r2SCAN+D3(BJ)-ATM gives ScIn3O6 (space group Pmn21, #31) (remark: doubtful: it includes the strain energy of another functional's geometry) an energy of formation of -2.19 eV/atom.
PET-OMat-S (machine-learned potential) gives HfScAu8Zn2 (space group P-1, #2) an energy of formation of -0.45 eV/atom.
SevenNet-0 (machine-learned potential) gives Sr3Sc4O9 (space group R-3m, #166) an energy of formation of -3.27 eV/atom.
optB86b-vdW predicts that Ru2RhAl (space group P2/m) has an energy of formation of -0.21 eV/atom.
DFT (r2SCAN) predicts that SrSc2Se4 (space group Fd-3m, #227) has an energy of formation of -1.98 eV/atom.
SevenNet-0 (machine-learned potential) gives Mg2PtZn (space group P63/mmc, #194) an energy of formation of -0.60 eV/atom.
rVV10 predicts that ZrMo3Se2Te6 (space group P3m1, #156) has an energy of formation of -0.39 eV/atom.
PET-OMAD-S (machine-learned potential) gives MgHg3S4 (space group P-43m, #215) an energy of formation of -0.49 eV/atom.
r2SCAN-L predicts that WPtCu (space group P4/nmm, #129) has an energy of formation of -0.13 eV/atom.
WC predicts that SrCaCdS3 (space group C2/c, #15) has an energy of formation of -1.63 eV/atom.
DFT (LDA) gives YBO2S (space group Cmc21, #36) (remark: doubtful: it includes the strain energy of another functional's geometry) an energy of formation of -2.77 eV/atom.
AM05 gives ZrRuAl (space group P-62m, #189) (remark: doubtful: it includes the strain energy of another functional's geometry) an energy of formation of -0.59 eV/atom.
r2SCAN+SOC gives Na2AgAuSe2 (space group P-6m2) an energy of formation of -0.66 eV/atom.
hybrid DFT (HSE06) predicts that Ag2CdGeS4 (space group I-42m, #121) (remark: doubtful: it includes the strain energy of another functional's geometry) has an energy of formation of -0.43 eV/atom.
optB88-vdW predicts that CsInS2 (space group I4/mcm) has an energy of formation of -1.20 eV/atom.
hybrid DFT (HSE06) gives BaSrSn (space group F-43m, #216) an energy of formation of -0.66 eV/atom.
rVV10 predicts that SnGe3Se2STe (space group Pm, #6) has an energy of formation of -0.26 eV/atom.
hybrid DFT (HSE06) gives CsMg2Cd2P3 (space group R-3m, #166) an energy of formation of -0.52 eV/atom.
WC gives TaZrCrRu (space group P4mm) an energy of formation of -0.25 eV/atom.
hybrid DFT (HSE06) gives Y6Co4NiPd (space group I4/mmm, #139) an energy of formation of -0.48 eV/atom.
optPBE-vdW gives K2PdO3 (space group C2/m, #12) an energy of formation of -1.12 eV/atom.
PET-OMat-S (machine-learned potential) predicts that IrRhCdIn (space group F-43m, #216) has an energy of formation of -0.10 eV/atom.
PET-OMat-S+D3(BJ) (machine-learned potential) gives Sb2S3 (space group P-1, #2) an energy of formation of -0.30 eV/atom. In experiments on Sb2S3 (amorphous, orange), the formation enthalpy is -36 kcal/mol (298 K).
DFT (r2SCAN) predicts that Hf2Sn (space group I4/mmm, #139) has an energy of formation of -0.33 eV/atom.
DFT (r2SCAN) gives K2H2S (space group C2/c, #15) an energy of formation of -0.77 eV/atom.
r2SCAN+SOC predicts that MgLaAgSiGe (space group C2221, #20) has an energy of formation of -0.54 eV/atom.
PET-OMat-S (machine-learned potential) gives Cs2ScCl5 (space group P4/mmm, #123) an energy of formation of -2.30 eV/atom.
PET-OMAD-S+D3(BJ) (machine-learned potential) gives HfPt2S2Se4 (space group Cm, #8) (remark: doubtful: it relaxed to a cell whose proportions differ from the given one's by over 8%) an energy of formation of -0.74 eV/atom.
r2SCAN+SOC gives Lu2AlSi2 (space group Immm, #71) an energy of formation of -0.74 eV/atom.
r2SCAN-L gives WMo2Al (space group P42/mmc, #131) an energy of formation of -0.19 eV/atom.
hybrid DFT (HSE06) predicts that GaAl2As2Sb (space group Pm, #6) has an energy of formation of -0.46 eV/atom.
hybrid DFT (HSE06) gives Ba4SiGe (space group R-3m, #166) (remark: doubtful: it includes the strain energy of another functional's geometry) an energy of formation of -0.44 eV/atom.